{"formula": "ordered In0.5Al0.5N", "sg": "R-3m", "xc": "GGA-PBE", "volume per atom [Å3/atom]": 11}